Computed values

WF4* on W(110)
functional: rev-vdW-DF2
minimum W-W bond length between adsorbate and surface: 2.54 angstrom
shortest F-W distance (adsorbate F, surface W): 2.14 angstrom
longest W-F bond length in the adsorbate: 2.01 angstrom